First-principles data

1. p(2×2)-reconstructed Si(100) (initially bare, buckled dimers) after an uptake of 13.5 F atoms nm⁻², one impact of a neutral 5 eV F atom, incident along the normal, aimed at a point 0.1 Å from the highest Si atom, on a line that passes 1.30 Å from F 0.8 Å above the top and 1.50 Å from F 0.6 Å above the top, slab at 0 K: r2SCAN+rVV10 on r2SCAN geometries (remark: not checked against measurements; one trajectory, not a mean) lasting energy change (of the relaxed slab holding the F and whatever left it, at rest, over the untouched slab and the free projectile) -3.68 eV
2. isolated graphene monolayer, one impact of a neutral 50 eV Ar atom, incident along the normal, on a line that passes 1.10 Å from C at the top and 1.11 Å from C at the top, slab at 0 K: PBEsol on r2SCAN geometries (remark: not checked against measurements; a longer run might end differently; one trajectory, not a mean) lasting energy change (of the relaxed slab and whatever left it, at rest, over the untouched slab and the free projectile) 8.13 eV
3. fluorinated (-111)-oriented surface of monoclinic-phase HfO2 with fluorine at 18.3 atoms per square nanometre, one impact of a neutral 25 eV Ne atom, incident along the normal, aimed at a point 0.1 Å from the highest Hf atom, on a line that passes 0.54 Å from F 1.8 Å above the top and 0.10 Å from Hf at the top, slab at 0 K: RPBE on r2SCAN geometries (remark: not checked against measurements; one trajectory, not a mean) lasting energy change (of the relaxed slab and whatever left it, at rest, over the untouched slab and the free projectile) 1.99 eV
4. Si0.5Ge0.5(100)-(2×1), with one Cl on each dimer atom, one impact of a neutral 25 eV Ar atom, incident along the normal, aimed at a point 0.1 Å from the highest Si atom, on a line that passes 0.64 Å from Cl 1.9 Å above the top and 0.10 Å from Si at the top, slab at 0 K: RPBE on r2SCAN geometries (remark: not checked against measurements; a longer run might end differently; one trajectory, not a mean) lasting energy change (of the relaxed slab and whatever left it, at rest, over the untouched slab and the free projectile) 3.40 eV